Calculated properties

single Ti adatom at a close-packed step on vicinal Al(100) | r2SCAN+rVV10 (remark: this method missed its lab check on barriers; the adatom is metastable, as it's lower once it enters or rearranges the surface; it may sink or react before it hops) | hop barrier on the terrace at the top of the step: 0.463 eV | energy barrier for hops parallel to the step, at its lower edge: 0.261 eV | step-down diffusion barrier via the hopping mechanism, relative to the upper-edge site: 1.344 eV | step-edge (Ehrlich–Schwoebel) barrier for interlayer hopping, descent saddle minus terrace saddle: 0.784 eV | step-edge exchange barrier for downward transport, referenced to the adatom at the upper edge: 0.318 eV | Ehrlich–Schwoebel barrier for exchange (step-descent saddle energy minus terrace saddle energy): -0.242 eV
Co monomer at an A step (square microfacet) on Pt(111) | RPBE (remark: the same calculation in r2SCAN+rVV10 missed its lab check on barriers) | hop barrier on the terrace at the top of the step: 0.184 eV | energy barrier for hops parallel to the step, at its lower edge: 0.687 eV | step-down diffusion barrier via the hopping mechanism, relative to the upper-edge site: 0.387 eV | step-edge (Ehrlich–Schwoebel) barrier for interlayer hopping, descent saddle minus terrace saddle: 0.070 eV | step-edge exchange barrier for downward transport, referenced to the adatom at the upper edge: 0.298 eV | Ehrlich–Schwoebel barrier for exchange (step-descent saddle energy minus terrace saddle energy): -0.018 eV